[PBEsol] CoAl3 [R-3m, #166], (11-20) slab, 4.2 Å film: work function = 4.24 eV